compound & space group & system & functional & remark & result \\
\hline
wurtzite GaN & P6₃mc & point defect Mg_Ga, charge 0, spin 1/2, about C1 symmetry, nucleus: Ga with 4 N at 1.90 to 1.96 Å, 1.9 Å from the atom with the most spin, mean of 2 alike & PBEsol on HSE06 geometries & may not be the lowest state of this charge; the cell is far too small for this state; not a gapped ground state in this method; the isotropic part lacks core polarization & isotropic ⁶⁹Ga hyperfine coupling a -16.0 MHz; axial ⁶⁹Ga hyperfine coupling b (A∥ = a + 2b) -0.64 MHz \\
NiSi(111), Ni/Si-terminated: cyclo[C(CH₂CH₃)(SiI₃)CHCHCHCH]* → cyclo[C(CH₂CH₃)(SiI₂)CHCHCHCH]* + I* & - & - & rev-vdW-DF2 & not checked against measurements & reaction energy (each species adsorbed separately) -1.84 eV \\
A-type La₂O₃ & - & point defect Nb_La & r2SCAN with HSE06 band edges & - & zero phonon line (hole capture at charge +1) 3.78 eV; relaxation energy (hole capture at charge +1) 1.14 eV; mean phonon energy (hole capture at charge +1) 58 meV; lower bound on the Huang Rhys factor (hole capture at charge +1) 19.6; classical barrier to nonradiative capture (hole capture at charge +1) 1.52 eV; emission width at 300 K (hole capture at charge +1) 0.68 eV \\
amorphous SiO₂ surface bearing 4.1 OH groups per nm² & - & reaction O-H* + (O)2HfCl2* → (O)3HfCl* + HCl (later ligand exchange; following O-H* + HfCl4 → O-HfCl3* + HCl and then O-H* + O-HfCl3* → (O)2HfCl2* + HCl; the grafted Hf is bonded to two O and one OH of the surface), slab model with a 1.45 nm² lateral cell & HSE06-D3(BJ)//r2SCAN+rVV10 & not checked against measurements; one patch of a glass that a learned potential made & reaction energy (to the separated products) 1.30 eV; reaction energy (to the adsorbed products, before desorption) 0.71 eV; desorption energy of the gaseous product 0.59 eV \\
MoO₂/Mo(211) interface with a thin melt-quenched MoO₂ layer on bcc Mo & - & 41×10¹⁸ atoms/m² layer, arithmetic mean of 2 samples, lateral supercell area 146 Å² & PBEsol + Boltzmann transport & the same calculation in r2SCAN missed its lab check; a learned potential made the layer; a lower electronic state was found but not used & diffuseness 1 - p of electron scattering (share of drift momentum lost, 0 if specular) 0.716; added resistivity times thickness per surface of a thick film (averaged over current directions) 7.98 μΩ cm nm; added resistivity times thickness per surface of a thick film (current along [1-1-1]) 6.80 μΩ cm nm; added resistivity times thickness per surface of a thick film (current along [01-1]) 9.15 μΩ cm nm \\
underdense amorphous InGaZnO₄ of density 5.24 g/cm³ & - & Ga atom (bonded to 4 O; 3.17 Å from the defect) at an O vacancy holding two H (charge +2; as one H on metal and a hydroxyl; the missing O was bonded to 2 In and 1 Ga; nearest metals Ga at 1.8 Å, In at 2.3 Å, In at 2.4 Å, Ga at 3.2 Å and In at 3.4 Å) & HSE06 on r2SCAN geometries & such values missed their lab check; a learned potential made the glass; the sign means little, as η is near 1 & quadrupole coupling C_Q of ⁷¹Ga 16.4 MHz \\
an extra H atom in amorphous W2N & - & in one cell, at the most stable site, with nearby atoms N 1.02, N 2.17, N 2.42 Å away, without zero-point energy & PBEsol on rescaled r2SCAN geometries & not checked against measurements; the glass itself settled at a site, which makes this unsure; a learned potential made the glass & solution energy at the most stable site (per atom, from H2 gas) -0.71 eV \\
gas-phase dissociative electron attachment e⁻ + Ni(NMe2) → Ni⁻ + NMe2 & - & - & r2SCAN-D4//ωB97X-D3(BJ) & not checked against measurements; the double hybrid and the other functionals disagree & thermochemical threshold energy at 0 K 1.37 eV \\
Si₀.₅Ge₀.₅(100)-(2×1):H with one H per dimer atom & - & Hf atom (bonded to 4 Cl and H) of intact adsorbed HfCl4, θ = 0.82 nm⁻² & PBEsol ΔSCF on r2SCAN+rVV10 geometries & not checked against measurements; one random arrangement of the alloy; less sure, as electrons probably drifted into a level that the hole pulls down; less sure for a transition metal in a compound & core-level Hf 4f7/2 binding-energy shift (relative to Hf bonded to 4 Cl in gaseous HfCl4) -1.98 eV \\
HfO₂ (amorphous, bare surface) & - & reaction [C4H9S]* + MoO2Cl2 → Cl* + [C4H9S]MoO2Cl at a full inhibitor layer of butanethiol (bound by BuSH → C4H9S* + H*; 0.8 per nm²), 1.19 nm² supercell, gas pressure 10 Pa & transition-state theory on optB88-vdW//r2SCAN+rVV10 & not checked against measurements; in the adsorbed product the ligand only bridges to the surface; one patch of a glass that a learned potential made; with estimated vibrations & Arrhenius activation energy of desorption of the gaseous product (400 °C) 1.42 eV; log10 of the rate constant of desorption of the gaseous product in s⁻¹ (400 °C) 9.6 \\
am-Ga₂O₃ & - & O atom (neighbours Ga at 1.93 Å (which has 4 O), Ga at 1.94 Å (4 O), Ga at 2.07 Å (5 O), Ga at 2.30 Å (5 O)), pristine, quenched model 1, 1 eV broadening, energies calibrated against the measured ZnO peak & r2SCAN with half a core hole & not checked against measurements; a learned potential made the glass & peak cross-section of the O K-edge absorption (1st of 2 peaks) 1.47 Mb; peak cross-section of the O K-edge absorption (2nd of 2 peaks) 1.15 Mb \\
beta-Si₃N₄ & P6₃/m & (Vac_Si–Vac_N) defect complex, charge 0, spin 1/2, on the N site with 3 Si at a mean 1.73 Å, about Cs symmetry, nucleus: Si with 4 N at 1.70 to 1.77 Å, 3.41 Å from the atom with the most spin, mean of 2 alike & HSE06 & the isotropic part lacks core polarization & isotropic ²⁹Si hyperfine coupling a 2.38 MHz; axial ²⁹Si hyperfine coupling b (A∥ = a + 2b) -0.38 MHz \\
(110)-oriented molybdenum with 3.6 × 10¹⁴ chlorine atoms/cm² added to its bare surface & - & recoil ejection of Cl from the surface, chlorine at the very top of the slab, attached through 3 Cl–Mo bonds, recoiling perpendicularly outward, 0 K, 0.84 nm² cell & r2SCAN molecular dynamics & not checked against measurements & outward kinetic energy left to the Cl once it has escaped (estimated after a recoil of 4.735 eV) 0.15 eV; outward kinetic energy left to the Cl once it has escaped (estimated after a recoil of 6.561 eV) 2.01 eV \\
clean Ru(0001) & - & reaction [C4H9N]H* + Hf(NMe2)4 → [C4H9N]Hf(NMe2)3* + HNMe2 (Hf(NMe2)4 = tetrakis(dimethylamido)hafnium) at a full inhibitor layer of butylamine (bound by BuNH2 → C4H10N* + ½ H2; 2.5 per nm²), 1.57 nm² of surface per supercell & rev-vdW-DF2//r2SCAN+rVV10 & not checked against measurements; an unconfirmed saddle & transition-state energy (relative to the separated reactants) 0.31 eV; activation barrier (from the adsorbed state) 1.14 eV \\
O interstitial in amorphous In-Ga-O (In:Ga = 3:1) & - & at a site where it rests at charge 0 as a peroxide ion, with O bonded to In at 2.12 Å, In at 2.13 Å, In at 2.63 Å, and O bonded to In at 2.16 Å, In at 2.41 Å, In at 2.54 Å & HSE06 (relaxed in HSE06) & a learned potential made the glass; not checked against measurements, and a related check on crystals missed; one site in one model & transition level below conduction band (0/-1) 0.06 eV; transition level below conduction band (-1/-2) 1.03 eV; transition level above valence band (0/-2) 1.70 eV; transition level above valence band (0/-1) 2.18 eV; transition level above valence band (-1/-2) 1.21 eV \\
V_O defect in the interface region of a-HfO₂ on a-SiO₂ & - & site in the amorphous HfO₂ film, 0.3 Å off interface 1, bonds to 1 hafnium and 1 silicon & HSE06 & one site in one model; a lower structure may be missing; this method missed its lab check; includes rebonding & mass-weighted displacement ΔQ between the charge states (+2/0) 15.4 amu^½ Å \\